{"formula": "fluorinated m-HfO₂(1̄11) at a coverage of 18.3 F atoms nm⁻²", "case": "surface Hf atom (bonded to 4 F and 4 O; 2.2 Å below the adsorbate-free surface's top heavy atom) beside intact adsorbed MeSH, coverage 0.76 per nm²", "xc": "PBEsol ΔSCF on r²SCAN+rVV10 geometries", "remark": "its lab check passed, but had no case like this; the surface is metastable, as it has a lower form; a bond of the surface opens; less sure for a transition metal in a compound", "Hf 4f7/2 chemical shift referenced to the substrate's own Hf 4f7/2 line [eV]": 0.93}